1. Sn₉Ge₃Si₈ (C2, monoclinic), +2% uniaxial strain along [001]: DFT (r2SCAN) unit-cell edge length a 5.947 angstrom, b 29.79 angstrom, cell length c 6.101 angstrom, calculated density 4.643 g/cm³, mean NN distance 2.556 angstrom, shortest bond length from Si to its first coordination sphere 2.456 angstrom
2. LiTaO₂ (P6̄m2, hexagonal): DFT (PBEsol) near-Fermi-level density of states (DOS, window half-width ≈ 0.4 eV) 0.464 states/eV per atom, energy relative to the ordered P63/mmc structure 618.7 meV atom⁻¹
3. InGa₇Se₇S (P3m1, trigonal), +1% biaxial strain in the (0001) plane: HSE06@PBE computed band gap 1.36 eV
4. BaGeSi (P2₁3, cubic): DFT (PBEsol) formation energy -0.46 eV atom⁻¹
5. 4Hb-tantalum disulfide (P6₃/mmc, hexagonal), +3% uniaxial strain along [1-100], other dimensions held: rev-vdW-DF2 near-Fermi-level density of states (DOS, window half-width ≈ 0.4 eV) 0.546 states/eV per atom, total energy per atom referenced to zero strain 9.439 meV atom⁻¹, applied uniaxial stress (σ > 0 for tension) 5.219 GPa
6. TiPdGe (P6̄2m, hexagonal), -1% uniaxial strain along [1-100]: DFT (PBEsol) near-Fermi-level density of states (DOS, window half-width ≈ 0.2 eV) 0.553 states/eV per atom, total energy per atom referenced to zero strain 0.875 meV atom⁻¹, applied uniaxial stress (σ > 0 for tension) -1.701 GPa
7. Co₂PtNi₃ (P3m1, trigonal): MACE-MPA-0 (machine-learned potential) (remark: without LO-TO splitting) highest-frequency Γ mode without LO–TO splitting 257 1/cm
8. cubic potassium tantalate: DFT (r2SCAN) electron effective mass 0.42 m₀ [measured: electron mass 0.8 m_e (perovskite, density-of-states, Seebeck coefficient)]
9. TaNbFe₄Pt₂ (P4/mmm, tetragonal), spins ferromagnetic: SCAN+rVV10 near-Fermi-level density of states (DOS, window half-width ≈ 0.4 eV) 0.583 states/eV per atom, spin polarisation in the vicinity of the Fermi level -55.70 %, maximum site-projected spin moment 2.171 Bohr magnetons
10. TiRuRhAl (F4̄3m, cubic), -1.2% biaxial strain in the (110) plane: TPSS near-Fermi-level density of states (DOS, window half-width ≈ 0.2 eV) 0.058 states/eV per atom
11. lithium aluminum disulfide (LiAlS₂) (R3m, rhombohedral): hybrid DFT (HSE06) computed smallest direct gap 3.874 eV, median energy of optical transitions 8.091 eV
12. NiAs-type barium oxide (P6₃/mmc, hexagonal), -2% biaxial strain in the (10-10) plane: DFT (PBEsol) (remark: doubtful: two programs disagree under PBEsol) harmonic mean of the directional hole effective masses 0.764 m₀